HSE06 on r2SCAN geometries run on low-density non-crystalline InGaZnO4 (mass density 5.53 g/cm³), O atom (bonded to 3 In and 1 Ga; to 2 In and 1 Ga without the defect; 2.65 Å from the defect) at an O vacancy (charge 0; the missing O was bonded to 2 In and 2 Ga; nearest metals Ga at 1.7 Å, In at 1.8 Å, In at 2.4 Å, Ga at 2.5 Å and In at 3.3 Å) (remark: such values missed their lab check; a learned potential made the glass) finished: nuclear quadrupole coupling constant C_Q of ¹⁷O = 2.83 MHz
r2SCAN meta-GGA run on amorphous In-Ga-Zn-O (In:Ga:Zn = 2:1:1), O atom (bonded to 4 In; 2.87 Å from the defect) at an O vacancy (charge 0; the missing O was bonded to 3 In and 1 Ga; nearest metals In at 1.8 Å, Ga at 1.9 Å, In at 2.6 Å, In at 3.4 Å and In at 3.6 Å) (remark: such values missed their lab check; a learned potential made the glass) finished: nuclear quadrupole coupling constant C_Q of ¹⁷O = 2.65 MHz, η (EFG) = 0.61